Calculated properties

Q: What does r2SCAN on r2SCAN+rVV10 geometries give for an O atom (in a molecule with no bond to the surface; bonded to C; accepting an H bond from O) of intact adsorbed CF3COOH on a-SiO2 (4.1 OH/nm²) (θ = 0.69 nm⁻²) (remark: one small patch, and a learned potential made the glass; the surface is metastable, as it has a lower form)?
A: The ground-state Bader charge of O is -1.20 e, the final-state partial charge on O from Bader analysis, including the charge of the core hole is -0.68 e and the Bader electron gain ΔN of the adsorbate in response to core ionization (overestimates the transferred charge) is 0.09.

Q: What does DFT (r2SCAN) give for Mn_{i} in rhombohedral ZnInGaO4 (indium gallium zinc oxide) (No. 160) (remark: the guest may have taken a host atom's site)?
A: The Bader charge of the Mn atom in charge state +4 is 1.92 e and the Bader charge of the Mn atom in charge state +3 is 1.74 e.